Simulation summary

## ZnFeB4C16N16 in P-3m1
r²SCAN+rVV10 results
E_form: 0.21 eV per atom

## Sc₇Pt₂S₂ in Imm2, orthorhombic
DFT-r2SCAN results
E_form: -1.31 eV per atom

## Cu₃InO₆ in R3̄, rhombohedral
DFT-r2SCAN results
E_form: -0.69 eV per atom

## Hg₂CdSeS₂ in Cmc2₁, orthorhombic
DFT-r2SCAN results
E_form: -0.40 eV per atom

## ordered AgInTe₁.₈₇₅Se₀.₁₂₅ in C2, monoclinic
HSEsol results
E_form: -0.38 eV per atom

## Ca₈La₈Mn₇Fe₈HfO₄₈ in P1, triclinic
r²SCAN+U results
E_form: -2.78 eV per atom

## Ga₁₆Sn₇OsO₃₂ in Cm, monoclinic
DFT-r2SCAN results
E_form: -1.72 eV per atom

## Bi₄SnS₇ in P3̄m1, trigonal
HSE06+D3 results
E_form: -0.39 eV per atom